DFT results

When NbZrB$_{4}$ [#191] is calculated with DFT-r2SCAN, the Tc with μ* = 0.10 is 1.1 K and the Tc with μ* = 0.16 is 0.00 K.
We ran DFT-r2SCAN on AuRhMg$_{2}$ [#123] and found that its Tc with μ* = 0.10 is 0.00 K and its Tc with μ* = 0.16 is 0.00 K.
We ran PBEsol + SOC on Sc$_{2}$AsTe [#194] and found that its Tc with μ* = 0.10 is 0.00 K and its Tc with μ* = 0.16 is 0.00 K.
We ran DFT-r2SCAN on RuNb$_{3}$ [#223] and found that its Tc with μ* = 0.10 is 3.2 K and its Tc with μ* = 0.16 is 1.1 K.
We ran DFT-r2SCAN on AlLuSi [#63] and found that its Tc with μ* = 0.10 is 0.00 K and its Tc with μ* = 0.16 is 0.00 K.
When Sn$_{4}$Ir$_{4}$Sr$_{3}$ [#217] is calculated with DFT-r2SCAN, the Tc with μ* = 0.10 is 3.5 K and the Tc with μ* = 0.16 is 1.6 K.
We ran DFT-r2SCAN on NiScC$_{2}$ [#129] and found that its Tc with μ* = 0.10 is 3.4 K and its Tc with μ* = 0.16 is 0.96 K.
When Pt$_{2}$Te$_{3}$ [#166] is calculated with DFT-r2SCAN, the Tc with μ* = 0.10 is 0.00 K and the Tc with μ* = 0.16 is 0.00 K.